DFT results

compound & symmetry & theory & volume [Å³/atom] \\
\hline
PdPt3Au2Zn2 & I4mm & DFT-PBEsol & 14.9 \\
TiMoAl2 & Imm2 & r2SCAN+D3(BJ)-ATM & 15.3 \\
Ca3Mg2In3 & Immm & DFT-PBEsol & 25.7 \\
BaSe2S & P-42_1m & hybrid DFT (HSE06) & 28.0 \\
IrCu6 & P-1 & hybrid DFT (HSE06) & 12.3 \\
WMo2Se6 & Cm & r2SCAN+D3(BJ) & 20.5 \\
Al6N5As & P31m & DFT (r2SCAN) & 11.9 \\
CsI2 & C2/m & DFT (r2SCAN) & 58.1 \\
Ag7CuAu & Cm & PET-OMat-S (machine-learned potential) & 17.2 \\
Ta2Nb2Se3S3 & Pm & PET-OMat-S (machine-learned potential) & 19.6 \\
Cs2LiAgBr3Cl & P4mm & MACE-MPA-0 (machine-learned potential) & 35.7 \\
La2CuAuIn6 & Amm2 & hybrid DFT (HSE06) & 24.8 \\